{"formula": "monoclinic VTaP₄", "sg": "Cm", "xc": "r²SCAN", "color coordinate L*": 74, "a*": 1, "CIE b*": 0.00, "CIE 1976 a,b chroma": 1}
{"formula": "tetragonal In₃ZnPt₄Sr₂", "sg": "P4̄m2", "xc": "r²SCAN", "color coordinate L*": 83, "a*": 1, "CIE b*": 13, "CIE 1976 a,b chroma": 13}
{"formula": "monoclinic GaY₄SbTe₂", "sg": "P2/m", "xc": "r2SCAN+rVV10", "color coordinate L*": 64, "a*": 1, "CIE b*": -1, "CIE 1976 a,b chroma": 1}
{"formula": "orthorhombic TiHf₃", "sg": "Imm2", "xc": "r²SCAN", "color coordinate L*": 82, "a*": -3, "CIE b*": 4, "CIE 1976 a,b chroma": 5}
{"formula": "tetragonal MgLaCa₂", "sg": "P4mm", "xc": "r²SCAN", "color coordinate L*": 83, "a*": 2, "CIE b*": 5, "CIE 1976 a,b chroma": 6}
{"formula": "orthorhombic Zn₂PdIr₂MgY₃", "sg": "Amm2", "xc": "r²SCAN", "color coordinate L*": 79, "a*": 2, "CIE b*": 2, "CIE 1976 a,b chroma": 3}
{"formula": "monoclinic NbTiS₄", "sg": "C2/m", "xc": "r2SCAN+rVV10", "color coordinate L*": 68, "a*": -2, "CIE b*": 19, "CIE 1976 a,b chroma": 19}
{"formula": "hexagonal NiAs", "sg": "P6̄m2", "xc": "r²SCAN", "color coordinate L*": 80, "a*": -1, "CIE b*": 15, "CIE 1976 a,b chroma": 15}